Simulation summary

compound	symmetry	case	functional	surface energy γ [J/m^2]
Ho3As5O12	R3	(21-31) surface	r2SCAN	0.80